Simulation summary

ordered K₀.₂₅Rb₀.₇₅H (Pm3̄m, cubic) was studied in PBE, where its formation enthalpy equals -0.31 eV atom⁻¹.

In3NPAs (Imm2) was studied in SevenNet-0 (machine-learned potential), where its formation enthalpy equals 0.02 eV atom⁻¹.

Within PET-OMat-S (machine-learned potential), Na₃Li₃ZnGa₂ (Cm, monoclinic) (remark: doubtful) is found to have a formation enthalpy of -0.05 eV atom⁻¹.

CdZn₃SeSTe₂ (Cm, monoclinic) was studied in PBE+D3, where its formation enthalpy equals -0.55 eV atom⁻¹.

Within PBE, Ni₃RuSi₈ (Pm3̄m, cubic) is found to have a formation enthalpy of -0.37 eV atom⁻¹.

Within PBE+D3(BJ), Cd₃HgCl₅Br₃ (Cm, monoclinic) is found to have a formation enthalpy of -1.01 eV atom⁻¹.

Within PBE+D3(BJ), TaMoSe₄ (C2/m, monoclinic) is found to have a formation enthalpy of -0.74 eV atom⁻¹.

La₂Pd₄As₃P (Amm2, orthorhombic) was studied in LDA, where its formation enthalpy equals -0.97 eV atom⁻¹.

In4Ga2P3Sb3 (Cm) was studied in PBE+rVV10L (remark: doubtful: it includes the strain energy of another functional's geometry), where its formation enthalpy equals -0.12 eV atom⁻¹.

Within PBE, GaVC₂ (P6₃mc, hexagonal) (remark: doubtful) is found to have a formation enthalpy of 0.42 eV atom⁻¹.

A 2D sheet of TaNbS₂Se₂ (C2/m, monoclinic) (1 ML) was studied in PBE+D3(BJ), where its formation enthalpy equals -0.86 eV atom⁻¹.

Sr2Pd2In (C2/c) was studied in LDA, where its formation enthalpy equals -0.72 eV atom⁻¹.

Within PET-OMat-S (machine-learned potential), CdAsTe3 (C2/m) (remark: doubtful: it includes the strain energy of another functional's geometry) is found to have a formation enthalpy of -0.02 eV atom⁻¹.

In experiments on InN (P63mc), the formation enthalpy is -4.8 kcal/mol, or -0.104 eV/atom (298 K). Within PET-OMAD-S (machine-learned potential), InN is found to have a formation enthalpy of -0.02 eV atom⁻¹.

Within WC, a sheet of In4Al3GaSe4Te4 (remark: doubtful: it includes the strain energy of another functional's geometry) is found to have a formation enthalpy of -0.40 eV atom⁻¹.

Within PBE, Sr2HfTiO6 (I4/m) is found to have a formation enthalpy of -3.27 eV atom⁻¹.

Lu₂FeNi₃B₄C₂ (C222, orthorhombic) was studied in PET-OMat-S (machine-learned potential), where its formation enthalpy equals -0.51 eV atom⁻¹.

Within LDA, CoIr₃C (P4/mmm, tetragonal) is found to have a formation enthalpy of 0.51 eV atom⁻¹.

Within PBE, Pd₂Cd₃HgAl₂ (Pm, monoclinic) (remark: doubtful: it includes the strain energy of another functional's geometry) is found to have a formation enthalpy of -0.21 eV atom⁻¹.

Within PBE, Pt2GeSi (Pmc21) is found to have a formation enthalpy of -0.55 eV atom⁻¹.

HfZrTi₂W₈ (P3m1, trigonal) was studied in r2SCAN, where its formation enthalpy equals -0.03 eV atom⁻¹.

Within PBE+D3(BJ), a sheet of ZrTiS6 (Pm) (1 layer) is found to have a formation enthalpy of -1.20 eV atom⁻¹.

A 2D sheet of As₂Se₃ was studied in PET-OMat-S+D3(BJ) (machine-learned potential), where its formation enthalpy equals 0.04 eV atom⁻¹.

Within PBE+D3(BJ), WSSe (C2/m) is found to have a formation enthalpy of -0.75 eV atom⁻¹.

WGeSi (I4mm, tetragonal) was studied in PBE (remark: doubtful: it includes the strain energy of another functional's geometry), where its formation enthalpy equals -0.09 eV atom⁻¹.

Within LAK, Ge₃HfSi₂N₈ (C2, monoclinic) (remark: doubtful: it includes the strain energy of another functional's geometry) is found to have a formation enthalpy of -0.67 eV atom⁻¹.

Experiment gives PbMoO4 (I41/a) a formation enthalpy of -1051.9 kJ/mol (wulfenite, 298.15 K). Within WC, wulfenite (PbMoO₄) (I4₁/a, tetragonal) (remark: doubtful: it includes the strain energy of another functional's geometry) is found to have a formation enthalpy of -1.84 eV atom⁻¹.

In₂GaB₃N₃P₃ (P31m, trigonal) was studied in PET-OMat-S+D3(BJ) (machine-learned potential), where its formation enthalpy equals -0.31 eV atom⁻¹.

A 2D sheet of TiSnTeSSe₂ was studied in MACE-MPA-0 (machine-learned potential), where its formation enthalpy equals -0.65 eV atom⁻¹.

Experiment gives AgGaSe2 (I-42d) a formation enthalpy of -239.4 kJ/mol (298 K, EMF). chalcopyrite AgGaSe₂ was studied in TPSS (remark: doubtful: it includes the strain energy of another functional's geometry), where its formation enthalpy equals -0.41 eV atom⁻¹.

Pb₃HfZrTiO₉ (P3m1, trigonal) was studied in r2SCAN (remark: doubtful: it includes the strain energy of another functional's geometry), where its formation enthalpy equals -2.72 eV atom⁻¹.

Within LDA, a sheet of Sc2Te3 (R-3m) (1 layer) is found to have a formation enthalpy of -1.15 eV atom⁻¹.